DFT results

| crystal | case | method | remark | zero-point-corrected log10 of the reverse reaction rate in s⁻¹ at 125 °C | zero-point-corrected log10 of the reverse reaction rate in s⁻¹ at 400 °C |
|---|---|---|---|---|---|
| Ge dangling bond back-bonded to three Si atoms near the SiO₂/relaxed Si₀.₇₅Ge₀.₂₅(001) interface | 0.5 Å into the Si0.75Ge0.25 from interface 2, total charge 0, reaction: Ge• + NH3 → Ge-NH2 + H | r²SCAN + transition-state theory with a kT/h prefactor | one path at one site in one model; the bonds that change differ from those named; the released atom ends up bonded, not free; the products have a lower arrangement; not checked against measurements | 8.7 | 10.7 |